Simulation summary

LAK on r2SCAN geometries run on amorphous In-Zn oxide (In:Zn = 2:1), O atom (bonded to 1 In and 3 Zn at 1.91 to 2.13 Å), defect-free, quenched sample 2 (remark: such values missed their lab check; a learned potential made the glass) finished: NQCC C_Q for ¹⁷O = 1.20 MHz
HSE06 on r2SCAN geometries run on amorphous oxide with a metal composition of In:Ga:Zn = 1:4:1, O atom (bonded to 2 Ga and 1 Zn; 2.91 Å from the defect) at an O vacancy holding two H (charge +2; as one H on metal and a hydroxyl; the missing O was bonded to 3 Ga; nearest metals Ga at 1.8 Å, Ga at 2.4 Å, Ga at 2.8 Å, Ga at 2.9 Å and Ga at 3.1 Å) (remark: such values missed their lab check; a learned potential made the glass; the sign means little, as η is near 1) finished: NQCC C_Q for ¹⁷O = 3.98 MHz